DFT-r2SCAN run on tetragonal Cs3GeF7 (P4/mbm, #127) finished: electron mass (in the ab plane) = 0.57 m_e, electron mass (along c) = 0.58 m_e
DFT-r2SCAN run on paraelectric lithium metaniobate (R-3c, #167) finished: electron mass (in the ab plane) = 0.76 m_e, electron mass (along c) = 0.51 m_e
DFT-r2SCAN run on aragonite-type AmBO3 finished: electron mass (along c) = 3.9 m_e, electron mass (along b) = 6.5 m_e
r2SCAN+rVV10 run on triclinic C13H10Cl2N2O (P-1, #2) finished: electron mass (at 15° from [101]) = 5.1 m_e, electron mass (at 20° from [1−1−1]) = 21 m_e, electron mass (at 21° from b) = 38 m_e
DFT-r2SCAN run on tetragonal Rb2PtCl2F4 (I4/mmm, #139) finished: electron mass (in the ab plane) = 2.6 m_e, electron mass (along c) = 0.35 m_e
r2SCAN+U run on monoclinic MnNbO3F (P21/m, #11) finished: electron mass (along b) = 1.1 m_e, electron mass (at 15° from [10−1]) = 46 m_e
DFT-r2SCAN run on monoclinic Na2Ga2O3 (C2/m, #12) finished: electron mass (normal to the ab plane) = 0.30 m_e, electron mass (along a) = 0.39 m_e, electron mass (along b) = 0.39 m_e
r2SCAN+rVV10 run on orthorhombic Sr3CaSe4 (Cmmm, #65) finished: electron mass (along b) = 0.39 m_e, electron mass (along a) = 0.42 m_e, electron mass (along c) = 0.42 m_e